First-principles data

Hg2CdZnS4 (space group I-42m), (001) surface; r2SCAN; surface energy: 0.25 J/m2
InPt (space group C2/m, No. 12), (110)-oriented surface; r2SCAN; WF: 4.34 eV
Cl8Cs2Sr3 (space group C2/m, No. 12), S interstitial defect; r²SCAN+rVV10; Δμ_tot of the cell upon incorporation of a single S atom: 0.00 μ_B
GeMg40N32Zn7 (space group Imm2, No. 44); r²SCANh; volume per atom: 12.2 Å³/atom
AsGa4Sb3 (space group I-42m, No. 121), Cu interstitial defect; the study of a defect (r²SCAN+rVV10, against HSE06's band edges); defect formation energy at mid-gap under the most favorable growth conditions: 1.49 eV; midgap interstitial formation energy E_form relative to the elemental phase: 1.49 eV
AlGa3N4 (space group Pm, No. 6); r2SCAN; formation enthalpy: -0.89 eV atom⁻¹
Mn3Nb2Si (space group P6_3/mmc, No. 194), (11-20)-oriented surface; r2SCAN; r²SCAN ΔE_ads(O): -2.47 eV; r²SCAN ΔE_ads(N): -2.46 eV; E_ads(N) − E_ads(O) (r2SCAN): 0.008 eV
C5NbZr4 (space group I4/mmm, No. 139); r2SCAN; crystal elongation from the Wulff construction: 1.06; flatness of the crystal's equilibrium form: 1; area fraction of the dominant facet family in the Wulff shape: 68 %; weighted surface energy of the Wulff shape: 1.60 J/m2; energy of formation for a particle 5 nanometres in size: -0.740 eV atom⁻¹; Wadell sphericity of the Wulff polyhedron: 0.81
Na2ZnCl4 (space group Pnma); r²SCAN+rVV10; magnetic moment per atom: 0.00 Bohr magnetons per atom
CFO2Rb (space group P2_1/m, No. 11); r2SCAN; formation enthalpy: -1.95 eV atom⁻¹
Co3Fe2 (space group I4/mmm, No. 139); OFR2; formation enthalpy: -0.09 eV atom⁻¹
Te5Ti (space group Cmcm, No. 63); r²SCAN+rVV10; magnetic moment per atom: 0.00 Bohr magnetons per atom